Cu (Fm-3m), Ag-N pair (Ag on Cu's site and interstitial N), 108-site supercell, 3.06 Å apart, sharing 3 host neighbours, N beside 6 Cu by RPBE on rescaled r2SCAN geometries (remark: not checked against measurements) -> binding energy E_b (positive values indicate an attractive interaction) 0.076 eV
Al (aluminum) (Fm-3m), pair of Ru atoms, each substituting for Al,, 108-site supercell, 4.03 Å apart, on lattice sites 3.99 Å apart, sharing 4 host neighbours by r2SCAN (remark: this method missed its lab check on indium's pairs in Cu and Ag; the interaction reaches far, so further shells and periodic images may matter; may not be converged with the k-mesh) -> binding energy E_b (positive values indicate an attractive interaction) 0.015 eV
Ni adatom on free-standing 1H-WSe2 monolayer with a W monovacancy by rev-vdW-DF2 on r2SCAN+rVV10 geometries (remark: the same calculation in r2SCAN+rVV10 missed its lab check) -> E_b at the lowest-energy site, relative to the free atom (positive = bound) 6.76 eV, lowest-energy-site energy with respect to an adatom on the pristine monolayer -3.98 eV
one Pb atom on suspended single-layer 1H-MoS2 with a vacancy cluster of one Mo plus three nearest-neighbour S atoms, cut from the top face by r2SCAN+rVV10 (remark: this method missed its lab check) -> E_b at the lowest-energy site, relative to the free atom (positive = bound) 3.30 eV, saddle-point energy for passing through, measured from the free-atom limit -1.53 eV, energy at the most stable site relative to bulk Pb -0.20 eV, transition-state energy of through-layer migration, bulk lead as reference 1.57 eV, lowest-energy-site energy with respect to an adatom on the pristine monolayer -2.19 eV, ΔE_TS for passing through the sheet (ref. adatom on pristine sheet) -0.41 eV